Calculated properties

At the PBE+D3 level, tetragonal HgCdTe2 [P-4m2, #115] shows an enthalpy of mixing ΔH_mix from the F-43m end members HgTe and CdTe of 4.286 meV per atom.